Computed values

Within DFT-r2SCAN, NbW4 (space group C2/m) is found to have an absorption of a small sphere in water (400 to 700 nm) of 11 μm²/μm³ and an absorption of a small sphere in water (700 to 1350 nm) of 4.2 μm²/μm³.